Computed values

compound  symmetry  case  theory  remark  γ_surf [J m⁻²]
zinc silicate(010) slab  Pbam  film thickness 9.4 Å  r²SCAN  -  1.11
fluorite-type cobalt disilicide(110) slab  -  film thickness 5.6 Å  rev-vdW-DF2  doubtful: it includes the strain energy of another functional's geometry  1.93